DFT results

AgAu₃InGa (space group P2₁/m) was studied in DFT-r2SCAN, where its 400–700 nm absorption cross section per volume of a sphere in water in the small-particle limit equals 14 μm²/μm³ and its 700–1350 nm absorption cross section per volume of a sphere in water in the small-particle limit equals 2.5 μm²/μm³.